Al substituting for Si (site 4 of 5) in GeSi5C6 (space group Cm) (10% Al) was studied in LDA, where its DOS near E<sub>F</sub> (about ±0.4 eV) equals 0.049 states/eV per atom.

PdAl<sub>2</sub>(110) (space group Fm-3m) (10.4 Å thick layer) was studied in r2SCAN, where its workfunction equals 4.54 eV.